Calculated properties

When a carbon dopant on an oxygen site (C_O) in zinc oxide ZnO (lowest formation energy configuration for each q) is calculated with DD-r2SCAN (remark: not checked against measurements), the relaxation volume at charge -1, Fermi level at the top of the valence band is 2.8 Å3, the relaxation volume for q = -1, EF at the CBM is 0.3 Å3, the dE_f/dε_∥ ((001) biaxial strain, tension positive, charge state -1, EF = E_VBM) is -23 meV/%, the rate of change of the formation energy with uniaxial-stress tensile strain along [100], q = -1, Fermi energy at the valence band edge, lowest value over orientations is -28 meV/% and the formation energy change per unit tensile strain under [100] uniaxial stress, highest value over orientations, q = -1, EF at the valence band maximum is 4 meV/%.
When the saddle point for the gas-phase ZrCl4 + SiH4 → Zr(SiH3)Cl3 + HCl silylation reaction (reaction path with 2S+1 = 1) is calculated with ωB97X-D3(BJ), the magnitude of the imaginary wavenumber is 393 cm⁻¹ and the Σq_Hirshfeld (atoms of reactant 1) is 0.00 e.
When a shorted capacitor of tetragonal (P4mm) BaTiO3 (001) between Fe(001) electrodes (17 cation planes thick, ending in BaO, bcc Fe strained to fit the film, abrupt single-domain model) is calculated with PBEsol on r2SCAN+rVV10 geometries (remark: the same calculation in r2SCAN+rVV10 missed its lab check; sensitive to the k-mesh; carriers spilled into the film in r2SCAN+rVV10, so barriers and fields reflect a pinned band edge, not the interface; includes any change in the interface's bonding), the change in the interfacial barrier EC − EF on ferroelectric switching (P away from minus toward the electrode) is 0.02 eV.
We ran CCSD(T)//ωB97X-D3(BJ) on the gas-phase dissociative electron attachment e⁻ + ZnEt(NHMe) → Zn(NHMe)⁻ + C2H5 (remark: not checked against measurements) and found that its thermochemical reaction threshold ΔE(0 K) is 1.83 eV.
When the I-transfer step from adsorbed IrI3 to the Ir(111) surface, IrI3* → IrI2* + I* is calculated with harmonic transition-state theory on optB88-vdW//rev-vdW-DF2 (remark: the same calculation in rev-vdW-DF2 missed its lab check on barriers), the log10 of the forward rate coefficient in s⁻¹ at 200 °C is 9.4, the log10 of the forward rate coefficient in s⁻¹ at 300 °C is 9.9, the log10 of the forward rate coefficient in s⁻¹ at 400 °C is 10.3 and the log₁₀(k_−1/s⁻¹), reverse step, per site with θ = 1 for each reacting adsorbate, T = 300 °C is 10.5.
When the reaction [SiF3(OH)3]²⁻ + HF ⇌ [SiF4(OH)2]²⁻ + H2O in aqueous solution is calculated with ωB97M-V/SMD//B3LYP-D4 with 12 explicit outer waters (remark: not checked against measurements, and ωB97M-V/SMD's mean absolute error on binding constants is 1.8 log units), the log_10 K (25 °C) is 6.6 and the standard reaction Gibbs energy at 25 °C is -37.7 kJ/mol.
We ran r²SCAN on the ISF lying in the (111) plane of cadmium telluride CdTe (F-43m) (2% biaxial tensile strain in the plane) and found that its normal displacement across the fault (positive for expansion) is 0.026 Å and its electron potential-energy step across the fault, towards the cation face is 0.032 eV.
We ran transition-state theory on ωB97M-V//r2SCAN+rVV10 on the reaction Ru(tmm)(CO)3 → Ru(tmm)(CO)2* + CO (Ru(tmm)(CO)3 = tricarbonyl(trimethylenemethane)ruthenium) at a full inhibitor layer of trimethoxy(propyl)silane (bound by Si(nPr)(OMe)3 + H* → SiC5H13O2* + CH4O; 1.6 per nm²) on amorphous Ta2O5 with 4.7 OH per nm² (1.27 nm² cell, gas at 10 Pa) (remark: not checked against measurements; an unconfirmed saddle; one patch of a glass that a learned potential made; the slab has a lower form; with estimated vibrations) and found that its log₁₀ of the net reaction rate per surface site (s⁻¹) at 150 °C, side reactions ignored is -12.4, its log₁₀ of the net reaction rate per surface site (s⁻¹) at 250 °C, side reactions ignored is -10.2 and its log₁₀ of the net reaction rate per surface site (s⁻¹) at 350 °C, side reactions ignored is -8.7.
When hexafluorobutadiene adsorbed on bare α-Al2O3(0001) (associative (non-dissociative) adsorption at 0.73 nm⁻²) is calculated with HSE06-D3//r2SCAN+rVV10 (remark: not checked against measurements), the binding energy to the surface (negative if bound) is -1.26 eV.
We ran r2SCAN with HSE06 band edges on Cr on Ti's site in tetragonal PbTiO3 (P4mm) (remark: such peaks were too low in GaN; this method missed its lab check on levels) and found that its PL peak position for radiative electron capture by the 0 charge state is 0.71 eV.
When the ligand transfer F* + Si(CH3)4 → CH3* + SiF(CH3)3, which hands CH3 to a top Mg atom (originally bonded to 5 F) on (110) surface of MgF2 (simulation cell with a 1.58 nm² cross-section parallel to the surface) is calculated with ωB97M-V//r2SCAN+rVV10 (remark: r2SCAN+rVV10 missed its lab check on barriers), the activation energy from the adsorbed state is 2.53 eV, the TS energy relative to separated reactants is 1.62 eV, the reverse reaction barrier with the products still adsorbed is 0.73 eV and the effective barrier including desorption, defined as the largest rise from any state to a later state is 2.53 eV.
We ran optB88-vdW//rev-vdW-DF2 on the conversion of adsorbed CH3C(O)2CHC(C)O and adsorbed oxygen into adsorbed CH3C(O)2CC(C)O and adsorbed OH on Mo(110) (remark: the same calculation in rev-vdW-DF2 missed its lab check) and found that its barrier height from the separately adsorbed reactants is 2.19 eV.